ZnWO3 (Fddd); r2SCAN+U; formation enthalpy: -1.77 eV/atom
SrBi2Se4 (R-3m), NSP calculation; r2SCAN; formation enthalpy: -0.95 eV/atom